Calculated properties

Formula	System	Theory	Remark	Result
dissociation of adsorbed SiBrCl$_{2}$ into adsorbed SiBrCl and Cl on Si/Ti-terminated C54 TiSi$_{2}$(131) (a < b < c setting)	-	RPBE//rev-vdW-DF2	-	intrinsic activation energy of the surface step, from the adsorbed reactant 0.17 eV
reaction CuO(iPr-amd)* → Cu(iPr-amd)* + O* on Cu(111)	iPr-amd: N,N'-diisopropylacetamidinate	RPBE//rev-vdW-DF2	the saddle has no imaginary mode on a rigid slab	intrinsic activation energy of the surface step, from the adsorbed reactant 0.83 eV
AlH(N(CH$_{3}$)$_{2}$)* dissociation to Al(N(CH$_{3}$)$_{2}$)* and H* on the Mo(110) surface	-	r2SCAN+rVV10//rev-vdW-DF2	the same calculation in rev-vdW-DF2 missed its lab check; a bond is so stretched that an adsorbate may be little more than its pieces	intrinsic activation energy of the surface step, from the adsorbed reactant 0.02 eV
loss of one H atom from adsorbed PH$_{3}$ to the surface, forming PH$_{2}$* and H*, on Si-terminated CoSi$_{2}$(111)	-	r2SCAN+rVV10//rev-vdW-DF2	the same calculation in rev-vdW-DF2 missed its lab check	intrinsic activation energy of the surface step, from the adsorbed reactant 0.94 eV; E$_{TS}$ relative to the gas-phase reactant -0.63 eV
the reaction CCHCH2CCCH2CHC* → CCHCH2CCCHCHC* + H* on Rh(211)	-	optB88-vdW//rev-vdW-DF2	the same calculation in rev-vdW-DF2 missed its lab check	intrinsic activation energy of the surface step, from the adsorbed reactant 0.63 eV
H-transfer step from adsorbed CHNH to the Ru(10-11) surface, CHNH* → HCN* + H*	-	optB88-vdW//rev-vdW-DF2	the same calculation in rev-vdW-DF2 missed its lab check	intrinsic activation energy of the surface step, from the adsorbed reactant 1.19 eV
the reaction Al(iPr-amd)Cl* → Al(iPr-amd)* + Cl* on Al/Ni-terminated NiAl(110)	iPr-amd: N,N'-diisopropylacetamidinate	rev-vdW-DF2	this method missed its lab check	intrinsic activation energy of the surface step, from the adsorbed reactant 0.40 eV
Al(CH$_{3}$)BrCl* → AlBrCl* + CH$_{3}$* on Al-terminated γ-TiAl(110)	-	r2SCAN+rVV10//rev-vdW-DF2	the same calculation in rev-vdW-DF2 missed its lab check; the slab's lower magnetic state isn't used	intrinsic activation energy of the surface step, from the adsorbed reactant 0.35 eV; E$_{TS}$ relative to the gas-phase reactant -1.55 eV
the reaction cyclo[CH2CH2CH2CHCHCH]* → chd* + H* on Ru/Si-terminated CsCl-type RuSi(110)	chd: 1,3-cyclohexadiene	rev-vdW-DF2	this method missed its lab check	intrinsic activation energy of the surface step, from the adsorbed reactant 0.73 eV
the reaction chain-C6* → CCCCC* + C* on Si-terminated Mo3Si(110)	chain-C6: a chain of bare carbon atoms	r2SCAN+rVV10//rev-vdW-DF2	the same calculation in rev-vdW-DF2 missed its lab check	intrinsic activation energy of the surface step, from the adsorbed reactant 1.05 eV
elementary step SiH$_{3}$SiH(ad) → SiH$_{3}$(ad) + SiH(ad) on TiSi(210) terminated by Si atoms (axis order b < c < a)	-	r2SCAN+rVV10//rev-vdW-DF2	the same calculation in rev-vdW-DF2 missed its lab check	intrinsic activation energy of the surface step, from the adsorbed reactant 0.46 eV
surface reaction AlH(CH$_{3}$)$_{2}$Br_ads → Al(CH$_{3}$)$_{2}$Br_ads + H_ads on Al$_{3}$Sc(111), Al/Sc termination	-	RPBE//rev-vdW-DF2	only an estimate, as no saddle converged	intrinsic activation energy of the surface step, from the adsorbed reactant 0.06 eV
elementary step *CHNH$_{2}$ → *CHNH + *H on tetragonal-phase MoSi$_{2}$(110) with mixed Mo/Si termination	-	optB88-vdW//rev-vdW-DF2	the same calculation in rev-vdW-DF2 missed its lab check	intrinsic activation energy of the surface step, from the adsorbed reactant 0.98 eV
reaction NbCp2* → Nb(Cp)* + (Cp)* on Si-terminated NbSi2(10-12)	-	r2SCAN+rVV10//rev-vdW-DF2	the same calculation in rev-vdW-DF2 missed its lab check	intrinsic activation energy of the surface step, from the adsorbed reactant 0.23 eV
the reaction CHC(O)CCO* → CHC(C)O* + CO* on Ir(211)	-	RPBE//rev-vdW-DF2	-	intrinsic activation energy of the surface step, from the adsorbed reactant 0.45 eV
the reaction Ni(PF3)3* → Ni(PF3)2* + PF3* on Si-terminated NiSi2(111)	-	rev-vdW-DF2	this method missed its lab check; the saddle has no imaginary mode on a rigid slab	intrinsic activation energy of the surface step, from the adsorbed reactant 0.12 eV